{"formula": "transition state of boron in-diffusion at the (110) surface of rhodium", "case": "B coverage 1.6 atoms/nm², between the most stable subsurface sites at depths of up to 2.15 Å and 2.15–4.3 Å", "xc": "rev-vdW-DF2", "B local-mode frequency, lower of two normal to the migration path, host frozen [1/cm]": 437, "frequency ν of the stiffer of the two B vibrations perpendicular to the diffusion path, host held fixed [1/cm]": 860}